Within r2SCAN meta-GGA, an O atom (bonded to 1 In, 1 Ga and 1 Zn; 3.03 Å from the defect) at interstitial H (charge -1; as a hydroxyl; nearest metals Zn at 2.7 Å, Ga at 2.7 Å, Zn at 2.7 Å, In at 2.8 Å and In at 3.0 Å) in a-In–Ga–Zn–O with cation ratio In:Ga:Zn = 4:2:3 (remark: such values missed their lab check; a learned potential made the glass; metals trap two of the electrons, and in HSE06 such forms are almost never as stable as charge +1; includes a lasting rearrangement of the glass) is found to have a C_Q (e²qQ/h) of ¹⁷O of 5.27 MHz and a η$_Q$ of 0.75.
An N atom (bonded to 2 Al at 1.84 to 1.90 Å and 2 Ga at 1.95 to 2.00 Å; 1.8 Å from the defect's centre; 1.3 Å into the Al0.25Ga0.75N from the interface at the metal face (0001) of Al0.25Ga0.75N) at an Al dangling bond (backed by three N) (charge +1; 1.2 Å into the Al0.25Ga0.75N from the interface at the metal face (0001) of Al0.25Ga0.75N) in a stack of Si$_3$N$_4$/Al$_{0.25}$Ga$_{0.75}$N (polar faces) was studied in r2SCAN ΔSCF on HSE06 geometries (remark: atoms' shifts narrowly missed their lab check; one small model of the interface), where its N 1s core-level shift (CLS) from the mean binding energy inside the Al$_{0.25}$Ga$_{0.75}$N in the absence of the defect equals 0.54 eV.
A surface Hf atom (bonded to 4 F and 4 O; 2.2 Å below the adsorbate-free surface's top heavy atom) beside intact adsorbed HCOOH on fluorinated ($\bar{1}$11) face of monoclinic-phase HfO$_2$ carrying 18.3 fluorine atoms per square nanometer (coverage = 0.76/nm2) was studied in PBEsol ΔSCF on r2SCAN+rVV10 geometries (remark: its lab check passed, but had no case like this; the surface is metastable, as it has a lower form; a bond of the surface opens; less sure for a transition metal in a compound), where its Hf 4f7/2 BE shift from the substrate signal equals 0.91 eV.
Within LAK on r2SCAN geometries, a Ga atom (neighbours O at 1.87, 1.88, 1.95 and 2.01 Å; H at 2.12 Å; nearest metal Ga at 2.63 Å; 1.9 Å from the defect) at an O vacancy holding one H (charge 0; as H on metal; the missing O was bonded to 3 Ga; nearest metals Ga at 1.7 Å, Ga at 1.9 Å, Ga at 2.1 Å, Ga at 2.8 Å and Ga at 3.1 Å) in amorphous Ga$_2$O$_3$ (remark: not checked against measurements; a learned potential made the glass; the isotropic part lacks core polarization; this form is never the stable one in HSE06) is found to have an isotropic average Tr(A)/3 of the ⁶⁹Ga hyperfine tensor of 1175 MHz, a principal hyperfine parameter A$_{ii}$(⁶⁹Ga), smallest by absolute value of 1137 MHz, a ⁶⁹Ga hyperfine tensor eigenvalue of second-largest magnitude of 1140 MHz and a largest-magnitude ⁶⁹Ga A-tensor principal component of 1248 MHz.